Computed values

Crystal; Symmetry; Case; Method; Remark; Theoretical E_gap [eV]
CaLaNi4Ge2; No. 187; -; HSEsol; -; 0.00
SrPbTe2; No. 162; -; DFT-HSE06; -; 1.15
CsS3; No. 2; (010) surface, 9.1 Å slab; DFT (LDA); -; 1.67
HgZn2S2Te; Imm2; (100) surface, 8.0 Å film; DFT-HSE06; -; 2.42
WPd3; No. 59; (100) surface, 9.0 Å slab; DFT-HSE06; -; 0.00
Hf2Zr3Se7Te3; Cm; sheet, 2 layers; v2-sregTM; doubtful: the gap is so narrow that the bands may be crossed or inverted; 0.02
Ge4Sn4Se3STe4; No. 6; -; DFT-HSE06; -; 0.37
Rh2PtAl4; No. 12; -; optB88-vdW; -; 0.00